DFT results

Formula	Space group	Case	Method	Remark	Result
rutile zinc(II) fluoride	P42/mnm, #136	O at the F position	HSE06	further charges may be stable	donor level (+1/0) above Ev 0.31 eV; donor level (+1/0) below Ec 5.84 eV; acceptor level (0/-1) above Ev 3.30 eV; acceptor level (0/-1) below Ec 2.86 eV
cubic carbon	Fd-3m, #227	O substitutional neighboring a P substitutional	HSE06	shallow levels aren't counted	highest stable charge state 2 e; q_min (most negative stable charge) -1 e
orthorhombic ordered Zr1.5Ti0.5Bi (101)	Immm, #71	top layer a half layer of Ti, then Zr	r2SCAN	-	isotropic part of the surface stress tensor (positive for tension) 0.5 N/m
Ba2(BO3)Br	P-3m1	Si on B's site, in the growth that favours it most	r2SCAN with HSE06 band edges	-	defect formation energy with EF halfway between the VBM and CBM 1.22 eV